crystal	method	remark	net magnetization [μ_B/atom]
CsCl-type NdCd	HSE	doubtful: the run may have ended in a false, metastable or unconverged electronic or spin state	2.02